First-principles data

niobium molybdenum vanadium oxide (NbMoV2O8) [Pmmm], ε_biax = +1.6% in the (001) plane, all other strains zero
functional: SevenNet-l3i5 (machine-learned potential)
energy relative to the unstrained cell: 7.420 meV/atom
mean in-plane stress, positive in tension: 3.521 GPa

palladium ruthenium cobalt germanide (Pd2RuCoGe2) [P-6m2]
functional: DFT-PBEsol
volume: 13.5 Å³/atom

Bi2FeAlO6 [R3], +3% biaxial strain in the (0001) plane, other dimensions held
functional: mBJ
remark: not the ground state
magnetic moment: 0.50 μB/atom

Ga3N2P [P63mc], under 3 GPa pressure
functional: DFT-PBEsol
lattice constant a: 3.357 Å
lattice constant c: 16.82 Å
density: 5.424 g/cm³
mean distance to the nearest neighbour: 2.001 Å
shortest distance from P to its first shell of neighbours: 2.213 Å
longest distance from P to its first shell of neighbours: 2.333 Å

ordered In0.5Ga0.5N [Cm], under uniaxial strain of +1% in the [001] direction
functional: SevenNet-l3i5 (machine-learned potential)
energy relative to the unstrained cell: 0.712 meV/atom
uniaxial stress, positive in tension: 1.661 GPa

strontium calcium iron oxide (SrCa2Fe6O12) [P-6]
functional: PBE+U
lattice constant a: 9.417 Å
lattice constant c: 3.077 Å

ZrGe2SiO8 [Cmmm], -1.6% (001) biaxial strain
functional: DFT-PBEsol
lowest optical phonon at the zone centre (negative if imaginary): -118.5 cm⁻¹
mean electronic relative permittivity: 4.524
long-wavelength refractive index (mean over directions): 2.127

copper titanium tungsten oxide (Cu2TiWO6) [R3]
functional: PET-OMAD-S (machine-learned potential)
remark: doubtful
lowest optical phonon at the zone centre (negative if imaginary): 49.46 cm⁻¹

WTaCN [Cm]
functional: SCAN
density of states within about 0.2 eV of the Fermi level: 0.086 states/eV per atom

ordered ZnS0.75Se0.25 [Pm], under uniaxial strain of -0.75% in the [001] direction
functional: DFT-r2SCAN
volume: 20.3 Å³/atom

sodium cobalt titanium oxide (NaCoTiO4) [Pnma]
functional: PBE+U
magnetic moment: 0.00 μB/atom

CrZrN2Cl [F222]
functional: SevenNet-l3i5 (machine-learned potential)
volume: 15.1 Å³/atom

ordered SrHf0.5Ti0.5O3 [Pmm2]
functional: DFT-PBE
lowest optical phonon at the zone centre (negative if imaginary): -171.9 cm⁻¹

copper zinc oxide (CuZn5O6) [P3m1]
functional: DFT-PBEsol
remark: doubtful
magnetic moment: 0.03 μB/atom

ReSSe, atomically thin sheet
functional: revPBE
lowest optical phonon at the zone centre (negative if imaginary): 150.0 cm⁻¹

Sc3Y3AlN7 [Cm]
functional: DFT-HSE06
theoretical band gap: 1.26 eV